Simulation summary

1. polar orthorhombic (Pca21) HfO₂ with Ce on 12.5% of the cation sites, (001) film at -2% biaxial strain, one quasi-random Hf28Ce4O64 cell, uniform polarization reversal through the tetragonal structure: LDA (remark: not checked against measurements) switching barrier 46.4 meV per formula unit, energy of the reversed state relative to the start, with the dopants left in place 5.9 meV per formula unit, spontaneous polarization (half the charge switched along c) 54.9 μC/cm²
2. Mg and Hf co-doped wurtzite GaN (16.7% and 16.7% of cation sites, respectively), (0001) film at -2% biaxial strain, one quasi-random Ga32Mg8Hf8N48 cell, lowest unconstrained path found for polarization reversal in 48 formula units: PBEsol (remark: not checked against measurements) switching barrier 81.5 meV per formula unit
3. polar orthorhombic (Pca21) Hf0.5Zr0.5O2 with Eu on 6.25% of the cation sites and compensating vacancies on 1.56% of the O sites, stress-free, one quasi-random Hf15Zr15Eu2O63 cell, uniform polarization reversal through the tetragonal structure: r²SCAN+rVV10 (remark: not checked against measurements; the tetragonal structure is distorted) switching barrier 51.8 meV per formula unit, energy of the reversed state relative to the start, with the dopants left in place 24.4 meV per formula unit, spontaneous polarization (half the charge switched along c) 48.6 μC/cm²
4. ZrO₂:(V,N) in the polar Pca2₁ phase, 3.12% cation-site V and 1.56% anion-site N, stress-free, one quasi-random Zr31VO63N cell, uniform polarization reversal through the tetragonal structure: LDA (remark: not checked against measurements) switching barrier 37.8 meV per formula unit, energy of the reversed state relative to the start, with the dopants left in place 2.8 meV per formula unit, spontaneous polarization (half the charge switched along c) 54.2 μC/cm²